First-principles data

We ran r2SCAN with HSE06 band edges on Al replacing Ge in ordered Ge0.125Si0.875 [P-43m, no. 215] (in the growth that favours it most) and found that its E_form (EF at midgap) is 0.81 eV.
When antisite As on the Ga sublattice in Ga2Al2As2O9 [Pbam, no. 55] is calculated with r2SCAN with HSE06 band edges (remark: further charges may be stable), the ZPL position for electron capture by a center of charge +2 is 2.78 eV, the Franck–Condon shift for electron capture at charge +2 is 1.52 eV, the mean energy of the phonons coupled to electron capture by a center of charge +2 is 53 meV, the lower bound on the Huang–Rhys factor S for electron capture in charge state +2 is 28.9, the classical electron capture barrier for charge state +2 is 0.26 eV and the emission peak energy for radiative electron capture in charge state +2 is 1.26 eV.
We ran r2SCAN on La2W2O9 (100) [P-1, no. 2] (terminated by half a plane of O, with half a plane of O and O beneath, from the bulk band edges) and found that its CBM depth below vacuum is 3.96 eV.
When H in an interstitial position in gallium(III) antimonide-I (in the growth that favours it most) is calculated with r2SCAN+rVV10 with HSE06 band edges, the energy of formation for net charge +1 with the electron chemical potential at the VBM is 1.70 eV, the energy of formation for net charge 0 with the electron chemical potential at the VBM is 2.36 eV and the energy of formation for net charge -1 with the electron chemical potential at the VBM is 2.44 eV.